Computed values

We ran r2SCAN on Sr2Au3Ge in #166 ((0001) biaxial strain, ε = +1.5%) and found that its cell parameter a is 5.932 Å, its unit cell dimension c is 13.62 Å, its density ρ is 10.07 g/cm^3, its mean nearest-neighbour distance is 2.990 Å, its minimum distance from Au to its nearest neighbors is 2.843 Å and its first-shell Au bond distance (max.) is 3.438 Å. We ran HSE06 on CsInTe2 in #119 and found that its lowest zone-centre optic mode frequency (negative when imaginary) is 45.35 cm⁻¹. When HfTi3Si2C6 in #156 (biaxially strained by +1.5% in the (0001) plane, cell otherwise fixed) is calculated with PBEsol, the lowest zone-centre optic mode frequency (negative when imaginary) is 41.94 cm⁻¹. When Nb3C2 in #160 (keeping the Zr3C2 lattice) is calculated with v2-sregTM, the electronic density of states near the Fermi level (within about 0.2 eV) is 0.576 states/eV per atom. When BaScSiF in #129 ((100) biaxial strain, ε = -1.5%) is calculated with HSE06, the volume per atom is 24.7 A^3/atom. We ran r2SCAN on CoNi2Ga3 in #123 (remark: without LO-TO splitting) and found that its ω_max(Γ) is 239 cm⁻¹. When Sc2ZrMg in #25 is calculated with r²SCAN+SOC, the electronic density of states near the Fermi level (within about 0.2 eV) is 1.346 states/eV per atom and the average Fermi velocity is 1.958 10⁵ m/s. When Zn2SnSiO6 in #146 is calculated with r2SCAN (remark: without LO-TO splitting), the ω_max(Γ) is 708 cm⁻¹.